Computed values

Task: estimate the GGA-PBEsol result for As4GeSnZn2 [I-4, no. 82].
Answer: lowest optical phonon at the zone centre (negative if imaginary) 62.26 cm⁻¹

Task: estimate the PET-OMAD-S (machine-learned potential) result for Hf4MoGe3 [I4/mcm].
Answer: lowest optical phonon at the zone centre (negative if imaginary) 60.37 cm⁻¹

Task: estimate the r²SCAN result for Fe3Ga2Nb [P-3m1, no. 164] (remark: doubtful).
Answer: lowest optical phonon at the zone centre (negative if imaginary) 32.44 cm⁻¹

Q: What does MACE-MPA-0 (machine-learned potential) give for BaNiSi [Cmce, no. 64]?
A: The lowest optical phonon at the zone centre (negative if imaginary) is 43.67 cm⁻¹.

Task: estimate the GGA-PBEsol result for Ti2TaRu6Al3 [P-3m1].
Answer: lowest optical phonon at the zone centre (negative if imaginary) 95.25 cm⁻¹

Task: estimate the MACE-MPA-0 (machine-learned potential) result for Cu3O6Sr2Y [P4/mmm, no. 123].
Answer: lowest optical phonon at the zone centre (negative if imaginary) 49.29 cm⁻¹

Task: estimate the GGA-PBEsol result for HfTiSi [P-62m].
Answer: lowest optical phonon at the zone centre (negative if imaginary) 119.8 cm⁻¹

Q: What does PET-OMat-S (machine-learned potential) give for Al4InRh5 [P4/mmm, no. 123]?
A: The lowest optical phonon at the zone centre (negative if imaginary) is 58.45 cm⁻¹.

Task: estimate the GGA-PBEsol result for BaZn2Bi2 [P-3m1].
Answer: lowest optical phonon at the zone centre (negative if imaginary) 25.39 cm⁻¹

Task: estimate the GGA-PBEsol result for Ag2BeSe4Sn [I-4, no. 82].
Answer: lowest optical phonon at the zone centre (negative if imaginary) 26.59 cm⁻¹

Q: What does LDA give for CaZnAsCl [R-3m]?
A: The lowest optical phonon at the zone centre (negative if imaginary) is 47.80 cm⁻¹.

Task: estimate the PET-OMAD-S (machine-learned potential) result for Ag5Cu [Amm2].
Answer: lowest optical phonon at the zone centre (negative if imaginary) 28.07 cm⁻¹

Q: What does GGA-PBEsol give for Au5SrZn [I-4m2, no. 119]?
A: The lowest optical phonon at the zone centre (negative if imaginary) is 29.39 cm⁻¹.

Q: What does GGA-PBEsol give for Ca2Ga2SrZn2 [R-3m, no. 166]?
A: The lowest optical phonon at the zone centre (negative if imaginary) is 61.38 cm⁻¹.

Q: What does PET-MAD-S 1.6 (machine-learned potential) give for Ag2Se8Sn3 [C2/m, no. 12]?
A: The lowest optical phonon at the zone centre (negative if imaginary) is 26.84 cm⁻¹.

Q: What does PET-OMat-S (machine-learned potential) give for Ba2Y2Bi2S [I4/mmm]?
A: The lowest optical phonon at the zone centre (negative if imaginary) is 41.95 cm⁻¹.

Task: estimate the PET-OMat-S (machine-learned potential) result for Sn2Ge3SeTe4 [Imm2].
Answer: lowest optical phonon at the zone centre (negative if imaginary) -63.93 cm⁻¹

Task: estimate the PET-MAD-S 1.6 (machine-learned potential) result for TiMo2RuN4 [P-3m1].
Answer: lowest optical phonon at the zone centre (negative if imaginary) 116.8 cm⁻¹

Task: estimate the SevenNet-l3i5 (machine-learned potential) result for Cd2MgSe4Zn [P3m1, no. 156].
Answer: lowest optical phonon at the zone centre (negative if imaginary) 30.81 cm⁻¹

Q: What does GGA-PBEsol give for W6Ag [C2/m]?
A: The lowest optical phonon at the zone centre (negative if imaginary) is 113.4 cm⁻¹.

Q: What does GGA-PBEsol give for Sc4ZrNi5 [P4/mmm]?
A: The lowest optical phonon at the zone centre (negative if imaginary) is 56.64 cm⁻¹.

Task: estimate the GGA-PBEsol result for F6FeY [Fm-3m, no. 225].
Answer: lowest optical phonon at the zone centre (negative if imaginary) 31.45 cm⁻¹

Q: What does GGA-PBEsol give for Ge2Si2Y3 [C2/m, no. 12]?
A: The lowest optical phonon at the zone centre (negative if imaginary) is 112.6 cm⁻¹.

Q: What does GGA-PBEsol give for CoGeW [P-62m, no. 189]?
A: The lowest optical phonon at the zone centre (negative if imaginary) is 75.76 cm⁻¹.